Simulation summary

Calculations on an O vacancy in amorphous Ga2O3 (180-atom sample no. 6) with HISS + transition-state theory with r2SCAN prefactors (remark: a learned potential made the glass; not checked against measurements; corrected for the glass's own relaxation) yield a log10 of the defect's diffusivity in cm²/s (at 100 °C, Fermi level at the conduction band minimum, with trapping at charge 0) of -37.3, a log10 of the defect's diffusivity in cm²/s (at 200 °C, Fermi level at the conduction band minimum, with trapping at charge 0) of -29.5, a log10 of the defect's diffusivity in cm²/s (at 300 °C, Fermi level at the conduction band minimum, with trapping at charge 0) of -24.5 and a log10 of the defect's diffusivity in cm²/s (at 400 °C, Fermi level at the conduction band minimum, with trapping at charge 0) of -21.0.